Simulation summary

When Sr and Zr co-doped wurtzite AlN (25% and 25% of cation sites, respectively) (zero stress, single Al₂₄Sr₁₂Zr₁₂N₄₈ SQS, homogeneous polarization switching via the nonpolar h-BN-like phase) is calculated with HSE06 on r2SCAN+rVV10 geometries, the theoretical band gap (at the transition state) is 1.88 eV.
We ran HSE06 on r2SCAN+rVV10 geometries on polar o-ZrO₂ co-doped on the cation sublattice with Mg (3.12%) and Mo (3.12%) (unstressed, one Zr₃₀MgMoO₆₄ SQS, uniform polarization inversion, SA-type oxygen displacement across the cation planes, Pbcm structure on the path) and found that its theoretical band gap (at the transition state) is 3.07 eV.
We ran HSE06 on polar o-HfO₂ co-doped on the cation sublattice with Ba (6.25%) and W (6.25%) (no applied stress, one SQS realization with cell contents Hf₂₈Ba₂W₂O₆₄) (remark: not checked against measurements) and found that its theoretical band gap (counting any defect levels) is 4.04 eV.
We ran HSE06 on r2SCAN+rVV10 geometries on NaCl-type AlN with 4.17% Be and 4.17% Zr substitution on the cation sublattice (no applied stress, one SQS realization with cell contents Al₄₄Be₂Zr₂N₄₈) (remark: this method missed its lab check) and found that its theoretical band gap (counting any defect levels) is 3.99 eV.
When ZB AlN containing 16.7% iron (cation basis) (no applied stress, one SQS realization with cell contents Al₄₀Fe₈N₄₈) is calculated with HSE06 on r2SCAN+rVV10 geometries (remark: this method missed its lab check; an electronic state is unsure), the theoretical band gap (counting any defect levels) is 2.02 eV.
We ran HSE06 on r2SCAN+rVV10 geometries on Zn and Ti co-doped wurtzite GaN (8.33% and 8.33% of cation sites, respectively) (biaxially strained (+2%) (0001) film, single Ga₄₀Zn₄Ti₄N₄₈ SQS, coherent polarization reversal through the layered hexagonal phase) and found that its theoretical band gap (at the transition state) is 2.81 eV.
When rock salt Al0.67Sc0.33N with Ca on 8.33% of the cation sites and Ti on 8.33% of the cation sites (stress-free, one quasi-random Al24Sc16Ti4Ca4N48 cell) is calculated with LDA (remark: the same calculation in HSE06 missed its lab check), the theoretical band gap (counting any defect levels) is 0.02 eV.
We ran DD-PBE0 on r2SCAN+rVV10 geometries on rutile TiO₂ with 2 Ti replaced by Al and 1 by Mo in a supercell of 16 formula units (energetically most favorable arrangement found, stress-free monoclinic cell (Cm)) (remark: not checked against measurements) and found that its theoretical band gap is 2.87 eV.
We ran HSE06 on r2SCAN+rVV10 geometries on an AbbA BaC-stacked antiparallel heterobilayer of CdCl₂ on GaSe (bottom-up stacking notation, uppercase anions, strained into a commensurate 1×1 cell) (remark: not checked against measurements) and found that its theoretical band gap is 2.66 eV.
When S-for-anion substituted Pca21 ZrO₂, 3.12% of the anion sites (Zr₃₂O₆₂S₂ periodic cell, no epitaxial constraint, relaxed lattice) is calculated with HSE06 on r2SCAN+rVV10 geometries (remark: not checked against measurements), the theoretical band gap (counting any defect levels) is 3.70 eV.
When wurtzite-structure ZnO with 4.17% cation-site occupancy by yttrium and 2.08% charge-compensating metal-site vacancies (zero stress, one Zn₄₅Y₂O₄₈ SQS supercell, best unconstrained minimum-energy path found for switching 48 f.u.) is calculated with HSE06 on r2SCAN+rVV10 geometries, the theoretical band gap (at the transition state) is 2.68 eV.
We ran HSE06 on r2SCAN+rVV10 geometries on zinc blende GaN co-doped with 37.5% Zn and 12.5% W on the cation sites (no applied stress, one SQS realization with cell contents Ga₂₄Zn₁₈W₆N₄₈) (remark: this method missed its lab check) and found that its theoretical band gap (counting any defect levels) is 1.42 eV.
When polar orthorhombic (Pca21) ZrO2 with Ca on 6.25% of the cation sites and compensating vacancies on 3.12% of the O sites ((111) film at 0% biaxial strain, one quasi-random Zr30Ca2O62 cell) is calculated with HSE06 on r2SCAN+rVV10 geometries (remark: not checked against measurements; the polar phase is strongly distorted), the theoretical band gap (counting any defect levels) is 5.33 eV.
We ran HSE06 on r2SCAN+rVV10 geometries on lithium and gallium co-doped ZnO, hexagonal BN-like polymorph with planarity enforced, 16.7% and 16.7% of cation sites respectively (no applied stress, one SQS realization with cell contents Zn₃₂Li₈Ga₈O₄₈) (remark: this method missed its lab check) and found that its theoretical band gap (counting any defect levels) is 2.19 eV.
We ran HSE06 on r2SCAN+rVV10 geometries on polar orthorhombic (Pca21) Hf0.25Zr0.75O2 with Ga on 6.25% of the cation sites and compensating vacancies on 1.56% of the O sites (stress-free, one quasi-random Zr23Hf7Ga2O63 cell, uniform polarization reversal with oxygen crossing the cation planes, through Pbcm) and found that its theoretical band gap (at the transition state) is 4.96 eV.
We ran HSE06 on r2SCAN+rVV10 geometries on wurtzite GaN with Zn on 4.17% of the cation sites and Ge on 4.17% of the cation sites (stress-free, one quasi-random Ga44Zn2Ge2N48 cell, lowest unconstrained path found for polarization reversal in 48 formula units) and found that its theoretical band gap (at the transition state) is 2.92 eV.